Calculated properties

At the transition-state theory on optB88-vdW//r2SCAN+rVV10 level, the reaction O-H* + HfCp2Me2 → O-Hf(C5H5)2Me* + CH4 (HfCp2Me2 = bis(cyclopentadienyl)dimethylhafnium) at a full inhibitor layer of butanethiol (bound by BuSH + OH* → C4H9S* + H2O; 3.3 per nm²), less one molecule per cell, on amorphous HfO2 with 6.7 OH per nm² (1.19 nm² cell, gas at 10 Pa) (remark: not checked against measurements; from a constrained structure, not a true saddle; one patch of a glass that a learned potential made; the top may be a constrained point on the way into the layer; with estimated vibrations) shows a Arrhenius activation energy of the reaction from the adsorbed state (250 °C) of 0.44 eV, a log10 of the rate constant of the reaction from the adsorbed state in s⁻¹ (250 °C) of 7.1, a log10 of the reverse rate constant in s⁻¹ (250 °C) of -11.8 and a log10 of the reaction probability per collision (250 °C) of -1.8.
According to transition-state theory on rev-vdW-DF2//r2SCAN+rVV10, the reaction O-H* + Ru(tmm)(CO)3 → O-Ru(CO)3(tmm·H)* (Ru(tmm)(CO)3 = tricarbonyl(trimethylenemethane)ruthenium) at a full inhibitor layer of ethanol (bound by EtOH + OH* → C2H5O* + H2O; 4.7 per nm²), less one molecule per cell, on non-crystalline Ta$_2$O$_5$ with 4.7 surface OH groups per square nanometer (1.27 nm² cell, gas at 10 Pa) (remark: not checked against measurements; one patch of a glass that a learned potential made; the slab has a lower form; with estimated vibrations) has a Arrhenius activation energy of the reaction from the adsorbed state (250 °C) of 1.18 eV, a log10 of the rate constant of the reaction from the adsorbed state in s⁻¹ (250 °C) of 0.9, a log10 of the reverse rate constant in s⁻¹ (250 °C) of 1.4 and a log10 of the forward rate per site in s⁻¹, ignoring the reverse reaction (250 °C) of -8.4.
At the transition-state theory on r2SCAN+rVV10 level, the reaction O-H* + RuO4 → O-RuO3(OH)* on alpha-cristobalite SiO$_2$(101) with 4.9 surface hydroxyls per nm² present as single silanols (1.63 nm² cell, gas at 10 Pa) (remark: this method missed its lab check on sticking probabilities) shows a Arrhenius activation energy of the reaction from the adsorbed state (250 °C) of 1.18 eV, a log10 of the prefactor of the reaction from the adsorbed state in s⁻¹ (250 °C) of 11.8, a log10 of the rate constant of the reaction from the adsorbed state in s⁻¹ (250 °C) of 0.5, a log10 of the reverse rate constant in s⁻¹ (250 °C) of 10.8 and a log10 of the forward rate per site in s⁻¹, ignoring the reverse reaction (250 °C) of -7.2.
At the transition-state theory on optB88-vdW//r2SCAN+rVV10 level, the reaction [C5H9O2]* + Ru(tmm)(CO)3 → [C5H9O2]Ru(tmm)(CO)2* + CO (Ru(tmm)(CO)3 = tricarbonyl(trimethylenemethane)ruthenium) at a full inhibitor layer of pivalic acid (bound by tBuCOOH + NH2* → C5H9O2* + NH3; 3.4 per nm²), less one molecule per cell, on a-Si$_3$N$_4$ with an areal density of 4.3 per nm² for NH$_2$ and 4.3 per nm² for NH (1.16 nm² cell, gas at 10 Pa) (remark: not checked against measurements; its edge-sharing tetrahedra may be unusually reactive; one patch of a glass that a learned potential made; the slab has a lower form; with estimated vibrations) shows a Arrhenius activation energy of the reaction from the adsorbed state (250 °C) of 1.80 eV, a log10 of the rate constant of the reaction from the adsorbed state in s⁻¹ (250 °C) of -3.9, a log10 of the reverse rate constant in s⁻¹ (250 °C) of 10.4 and a log10 of the reaction probability per collision (250 °C) of -13.2.
At the transition-state theory on rev-vdW-DF2//r2SCAN+rVV10 level, the reaction Ru(EtCp)2 → C14H17Ru* + H* (by C-H scission; Ru(EtCp)2 = bis(ethylcyclopentadienyl)ruthenium) at a full inhibitor layer of 3-hexyne (bound by hexyne → C6H9* + ½ H2; 3.4 per nm²) on bare W(110) (1.48 nm² cell, gas at 10 Pa) (remark: not checked against measurements; an unconfirmed saddle; with estimated vibrations) shows a Arrhenius activation energy of the reaction from the adsorbed state (250 °C) of 1.72 eV, a log10 of the rate constant of the reaction from the adsorbed state in s⁻¹ (250 °C) of -4.0, a log10 of the reverse rate constant in s⁻¹ (250 °C) of 8.0 and a log10 of the reaction probability per collision (250 °C) of -16.8.
According to transition-state theory on optB88-vdW//r2SCAN+rVV10, the reaction [C2F3O2]* + MoO2Cl2 → Cl* + [C2F3O2]MoO2Cl* at a full inhibitor layer of CF3COOH (bound by CF3COOH → C2O2F3* + ½ H2; 5.6 per nm²), less one molecule per cell, on clean (100) surface of TiN (1.78 nm² cell, gas at 10 Pa) (remark: not checked against measurements; an unconfirmed saddle; with estimated vibrations) has a Arrhenius activation energy of the reaction from the adsorbed state (400 °C) of 3.10 eV, a log10 of the rate constant of the reaction from the adsorbed state in s⁻¹ (400 °C) of -10.0, a log10 of the reverse rate constant in s⁻¹ (400 °C) of 7.6 and a log10 of the forward rate per site in s⁻¹, ignoring the reverse reaction (400 °C) of -12.6.
At the transition-state theory on ωB97M-V//r2SCAN+rVV10 level, the reaction [C2H5S]* + Mo(CO)6 → [C2H5S]Mo(CO)5* + CO at a full inhibitor layer of ethanethiol (bound by EtSH + OH* → C2H5S* + H2O; 4.5 per nm²) on non-crystalline Al$_2$O$_3$ with 7.2 surface OH groups per square nanometer (1.11 nm² cell, gas at 10 Pa) (remark: not checked against measurements; one patch of a glass that a learned potential made; the slab has a lower form; with estimated vibrations) shows a Arrhenius activation energy of the reaction from the adsorbed state (250 °C) of 1.20 eV, a log10 of the rate constant of the reaction from the adsorbed state in s⁻¹ (250 °C) of 1.2, a log10 of the reverse rate constant in s⁻¹ (250 °C) of 7.0 and a log10 of the reaction probability per collision (250 °C) of -10.9.
According to transition-state theory on optB88-vdW//r2SCAN+rVV10, the reaction Hf(NMe2)4 → C8H23HfN4* + H* (by C-H scission; Hf(NMe2)4 = tetrakis(dimethylamido)hafnium) at a full inhibitor layer of CF3COOH (bound by CF3COOH → C2O2F3* + ½ H2; 6.1 per nm²), less one molecule per cell, on bare Cu(111) (1.48 nm² cell, gas at 10 Pa) (remark: not checked against measurements; with estimated vibrations) has a Arrhenius activation energy of the reaction from the adsorbed state (250 °C) of 0.53 eV, a log10 of the rate constant of the reaction from the adsorbed state in s⁻¹ (250 °C) of 8.0, a log10 of the reverse rate constant in s⁻¹ (250 °C) of 3.8 and a log10 of the reaction probability per collision (250 °C) of -2.2.
According to transition-state theory on HSE06-D3(BJ)//r2SCAN+rVV10, the reaction [C6H5N]H* + Hf(NMe2)4 → [C6H5N]Hf(NMe2)3* + HNMe2 (Hf(NMe2)4 = tetrakis(dimethylamido)hafnium) at a full inhibitor layer of aniline (bound by aniline + OH* → C6H6N* + H2O; 4.3 per nm²) on non-crystalline InGaZnO$_4$ with 6.9 surface OH groups per square nanometer (1.16 nm² cell, gas at 10 Pa) (remark: not checked against measurements; a higher saddle may lie on the way; from a constrained structure, not a true saddle; one patch of a glass that a learned potential made; the slab has a lower form; with estimated vibrations) has a Arrhenius activation energy of the reaction from the adsorbed state (250 °C) of 3.41 eV, a log10 of the rate constant of the reaction from the adsorbed state in s⁻¹ (250 °C) of -23.2 and a log10 of the reaction probability per collision (250 °C) of -35.1.
At the transition-state theory on r2SCAN+rVV10 level, the reaction [C4H9S]* + CoCp(CO)2 → C5H5* + [C4H9S]Co(CO)2 (CoCp(CO)2 = dicarbonyl(cyclopentadienyl)cobalt) at a full inhibitor layer of butanethiol (bound by BuSH → C4H9S* + ½ H2; 5.7 per nm²) on clean (0001) facet of Ru (1.57 nm² cell, gas at 10 Pa) (remark: not checked against measurements; a higher saddle may lie on the way; an inhibitor lifts off the surface, over an unknown barrier; from a constrained structure, not a true saddle; includes a rearrangement of the surface; other bonds change too; the products lie above the transition state; the top may be a constrained point on the way into the layer; with estimated vibrations) shows a Arrhenius activation energy of the reaction from the adsorbed state (250 °C) of 2.34 eV, a log10 of the prefactor of the reaction from the adsorbed state in s⁻¹ (250 °C) of 11.6, a log10 of the rate constant of the reaction from the adsorbed state in s⁻¹ (250 °C) of -10.9 and a log10 of the reaction probability per collision (250 °C) of -25.3.
At the transition-state theory on r2SCAN+rVV10 level, the reaction Hf(NO3)4 → Hf(NO3)3* + NO3* on hydroxylated monoclinic ZrO2(-111), with 4.5 bridging OH per nm² (1.33 nm² cell, gas at 10 Pa) (remark: this method missed its lab check on sticking probabilities; a higher saddle may lie on the way; includes a rearrangement of the surface; the adsorbed molecule has a nearly broken bond) shows a Arrhenius activation energy of the reaction from the adsorbed state (250 °C) of 0.85 eV, a log10 of the prefactor of the reaction from the adsorbed state in s⁻¹ (250 °C) of 13.8, a log10 of the rate constant of the reaction from the adsorbed state in s⁻¹ (250 °C) of 5.7 and a log10 of the forward rate per site in s⁻¹, ignoring the reverse reaction (250 °C) of 4.0.
At the transition-state theory on HSE06-D3(BJ)//r2SCAN+rVV10 level, the reaction Si-H* + SiH3(NSi2H6) → Si-SiH3* + disilazane on Si(100)-(2×1) with two H per dimer, one on each dimer atom (1.18 nm² cell, gas at 10 Pa) (remark: r2SCAN+rVV10 missed its lab check on sticking probabilities) shows a Arrhenius activation energy of the reaction from the adsorbed state (250 °C) of 1.55 eV, a log10 of the rate constant of the reaction from the adsorbed state in s⁻¹ (250 °C) of -3.0, a log10 of the reverse rate constant in s⁻¹ (250 °C) of -1.0 and a log10 of the reaction probability per collision (250 °C) of -14.9.